Calculated properties

| formula | system | method | distance from the W atom to its nearest neighbour, O (charge +3) [Å] | displacement of the W atom from the lattice site (charge +3) [Å] | distance from the W atom to its nearest neighbour, O (charge +2) [Å] | displacement of the W atom from the lattice site (charge +2) [Å] | distance from the W atom to its nearest neighbour, O (charge +1) [Å] | displacement of the W atom from the lattice site (charge +1) [Å] |
|---|---|---|---|---|---|---|---|---|
| Y3Al5O12 garnet | W-on-Al substitution (W_Al), on the 16a site with 6 O neighbours at a mean 1.92 Å | HSE06 | 1.90 | 0.00 | 1.92 | 0.00 | 2.00 | 0.00 |